monoclinic BaAg$_9$Zn$_3$ (C2/m, no. 12) was studied in r²SCAN, where its reflectivity at 450 nm equals 73 %, its reflectivity at 550 nm equals 78 %, its reflectivity at 633 nm equals 80 % and its reflectivity at 650 nm equals 80 %. Sc4NiPd2Ag (R-3m) was studied in r²SCAN, where its elastic stiffness constant C$_{11}$ equals 162 GPa, its elastic stiffness constant C$_{12}$ equals 87.6 GPa, its elastic stiffness constant C$_{13}$ equals 82.7 GPa, its elastic stiffness constant C$_{33}$ equals 162 GPa, its elastic stiffness constant C$_{44}$ equals 34.0 GPa and its elastic stiffness constant C$_{14}$ equals -1.5 GPa. trigonal MgIrZnSi (P$\bar{3}$m1, no. 164) was studied in r²SCAN, where its imaginary part of the dielectric constant due to interband transitions at 0.5 eV equals 13, its imaginary part of the dielectric constant due to interband transitions at 0.75 eV equals 14, its imaginary part of the dielectric constant due to interband transitions at 1 eV equals 6.4, its imaginary part of the dielectric constant due to interband transitions at 1.25 eV equals 6.5, its imaginary part of the dielectric constant due to interband transitions at 1.5 eV equals 14 and its imaginary part of the dielectric constant due to interband transitions at 2 eV equals 9.7. tetragonal Ta$_2$Au (I4/mmm, no. 139) was studied in r²SCAN, where its ΔH$_f$ equals -0.10 eV atom⁻¹. Within r²SCAN, orthorhombic SrCaAg$_6$ (Pmm2, no. 25) is found to have a modulus of elasticity in shear of 15.9 GPa, a modulus of elasticity of 42.1 GPa, a Poisson's ratio of 0.32, a density ρ of 7.07 g/cm³, a bulk modulus of 35.9 GPa and a universal anisotropy index A^U of 2.2. Within r²SCAN, monoclinic Y$_5$HfAs$_6$ (C2/m, no. 12) is found to have an average Bader charge of Y of 1.80 e, an average Bader charge of Hf of 1.88 e and an average Bader charge of As of -1.81 e. Pa2PI2 (P-3m1) was studied in r2SCAN+rVV10, where its imaginary part of the dielectric constant due to interband transitions at 3 eV equals 5.2 and its imaginary part of the dielectric constant due to interband transitions at 5 eV equals 6.7. Within r2SCAN+U, kamchatkite KCu$_3$O(SO$_4$)$_2$Cl (Pnma, no. 62) is found to have an average Bader charge of K of 0.89 e, an average Bader charge of Cu of 1.28 e, an average Bader charge of S of 4.07 e, an average Bader charge of Cl of -0.60 e and an average Bader charge of O of -1.36 e.